First-principles data

r²SCAN predicts that a Ge dangling bond back-bonded to three Ge atoms near the HfO2/Ge(001) interface (0.7 Å into the Ge from interface 2, the lower (001) face of Ge against HfO2, total charge +1, reaction: Ge-H + H on an anion → bare Ge + H2) (remark: one path at one site in one model; the end was held apart, and is no minimum; the H2 is bound to the site; not checked against measurements) has an energy of the final state relative to the initial state of 2.24 eV. r2SCAN+rVV10//rev-vdW-DF2 predicts that CH3C* → CH2C* + H* on the Si-terminated NbSi2(10-12) surface (remark: not checked against measurements) has a surface reaction energy ΔE, each adsorbate in its own cell of 0.04 eV.